* Ru4GeSi3 (R3, #146), uniaxial [0001] strain of -1.2%: DFT-PBEsol ΔE vs. the undeformed cell 2.048 meV atom⁻¹, applied uniaxial stress (σ > 0 for tension) -4.075 GPa
* Si3GeO8 (R-3), -1.5% biaxial strain in the (0001) plane: CHGNet 0.3.0 (machine-learned potential) ΔE vs. the undeformed cell 5.440 meV atom⁻¹, mean in-plane stress σ∥ (positive = tensile) -7.461 GPa
* Ga3AlN4 (Pm, #6), biaxially strained by -1% in the (001) plane: GFN1-xTB (tight binding) ΔE vs. the undeformed cell 1.603 meV atom⁻¹, mean in-plane stress σ∥ (positive = tensile) -2.046 GPa
* cubic strontium titanium trioxide (Pm-3m, #221), [111] axis strained by +2.4%, remaining dimensions unchanged: SevenNet-0 (machine-learned potential) ΔE vs. the undeformed cell 6.325 meV atom⁻¹, applied uniaxial stress (σ > 0 for tension) 6.773 GPa
* Zr4CoAu (I422, #97), [100], [001] shear strain component = +1.2%: PET-MAD-S 1.6 (machine-learned potential) ΔE vs. the undeformed cell 0.319 meV atom⁻¹, shear stress 0.441 GPa
* Ge7C (C2/m, #12), biaxially strained by +0.75% in the (001) plane: PET-OMAD-S (machine-learned potential) ΔE vs. the undeformed cell 1.044 meV atom⁻¹, mean in-plane stress σ∥ (positive = tensile) 1.193 GPa
* InAlO3 (R3m), +1.6% uniaxial strain along [0001], other dimensions held: DFT (LDA) ΔE vs. the undeformed cell 2.912 meV atom⁻¹, applied uniaxial stress (σ > 0 for tension) 5.393 GPa
* 10H-carborundum (P3m1, #156), uniaxial [1-100] strain of +2.4%: PET-MAD-S 1.6 (machine-learned potential) ΔE vs. the undeformed cell 7.993 meV atom⁻¹, applied uniaxial stress (σ > 0 for tension) 10.14 GPa